Computed values

| Compound | Symmetry | System | Theory | Remark | Result | observed |
|---|---|---|---|---|---|---|
| Bi₂O₂S | Pnnm, #58 | uniaxially strained by +1% along [001] | DFT (LDA) | doubtful | total energy per atom referenced to zero strain 0.742 meV per atom; uniaxial stress σ (positive in tension) 1.372 GPa | - |
| MgY2Zn | Fm-3m | - | DFT-PBEsol | - | bulk resistivity at room temperature 84.9 μΩ-cm | - |
| BaMg2Ge2 | I4/mmm | - | rev-vdW-DF2 | - | DOS near EF (about ±0.2 eV) 0.323 states/eV per atom | - |
| HgTe | P4₂/mnm, #136 | (001) plane strained biaxially by +1% | DFT-HSE06 | - | calculated band gap 0.00 eV | unstrained HgTe (phase not stated): band gap = 0.0 eV (zero-gap material) |
| Cd2AgZn | P4mm | on the lattice of Au2AgZn | HISS | - | DOS near EF (about ±0.2 eV) 0.160 states/eV per atom | - |
| BaSrSbCl | R3m, #160 | - | DFT-HSE06 | - | cell volume per atom 38.0 Å3/atom | - |
| TiTa₄ | R-3m, #166 | - | PBEsol+SOC | - | DOS near EF (about ±0.2 eV) 1.564 states/eV per atom | - |
| ZrMoGe₄ | Cmmm, #65 | - | DFT-PBEsol | - | bulk resistivity at room temperature 20.7 μΩ-cm | - |
| Y2HfN3 | P-3m1 | - | RPA@r2SCAN | - | formation energy -1.90 eV/atom | - |
| InAl₅P₃Sb₃ | P3m1, #156 | - | DFT-HSE06 | - | frequency of the lowest Γ-point optical mode (negative values denote imaginary frequencies) 32.03 cm-1 | - |
| SnSi₇ | P-4m2, #115 | (001) plane strained biaxially by +2.4% | DFT-r2SCAN | without LO-TO splitting | highest phonon wavenumber at q = 0 (without LO–TO splitting) 477 cm-1 | - |
| B₂NP | P3m1, #156 | (11-20) plane strained biaxially by +3% | MACE-MPA-0 (machine-learned potential) | - | cell volume per atom 9.4 Å3/atom | - |
| CoPt₇Ge₂ | Cm, #8 | - | DFT-r2SCAN | - | formation energy -0.21 eV/atom | - |
| SrPbSn₂O₆ | R3, #146 | - | HISS | - | calculated band gap 4.23 eV | - |
| RbPbIrH₆ | P3m1, #156 | - | DFT-r2SCAN | without LO-TO splitting | highest phonon wavenumber at q = 0 (without LO–TO splitting) 2065 cm-1 | - |
| SbSeH | P-1, #2 | - | DFT-HSE06 | - | DOS near EF (about ±0.2 eV) 0.236 states/eV per atom | - |